Calculated properties

a free-standing (111) film of 5 cation layers cut from polar orthorhombic (Pca21) Hf0.5Zr0.5O2 (polar axis c, Hf and Zr in alternate planes, in-plane lattice relaxed, with areas as cut, with 1 × (OH⁻ added on the positive face and H⁺ added on the negative face) per 45 Å² cell) was studied in r2SCAN+rVV10 (remark: not checked against measurements), where its average cation Bader charge in cation layer 1 (counted from the positive polar surface) equals 2.65 e, its average cation Bader charge in cation layer 2 (counted from the positive polar surface) equals 2.67 e, its average cation Bader charge in cation layer 3 (counted from the positive polar surface) equals 2.67 e, its average cation Bader charge in cation layer 4 (counted from the positive polar surface) equals 2.67 e and its average cation Bader charge in cation layer 5 (counted from the positive polar surface) equals 2.64 e.
a free-standing (001) film of 4 cation layers cut from monoclinic (P21/c) ZrO2 (with 2 H2O taken up on each face per 27 Å² cell) was studied in r2SCAN+rVV10 (remark: not checked against measurements), where its cation Bader charge averaged over cation layer 1 on both sides (layer 1 = outermost) equals 2.67 e and its cation Bader charge averaged over cation layer 2 on both sides (layer 1 = outermost) equals 2.67 e.
Within r2SCAN+rVV10, a free-standing (011) film of 8 cation layers cut from monoclinic (P21/c) HfO2 (with 1 H2O taken up on each face per 37 Å² cell) (remark: not checked against measurements) is found to have a cation Bader charge averaged over cation layer 1 on both sides (layer 1 = outermost) of 2.64 e, a cation Bader charge averaged over cation layer 2 on both sides (layer 1 = outermost) of 2.65 e, a cation Bader charge averaged over cation layer 3 on both sides (layer 1 = outermost) of 2.65 e and a cation Bader charge averaged over cation layer 4 on both sides (layer 1 = outermost) of 2.65 e.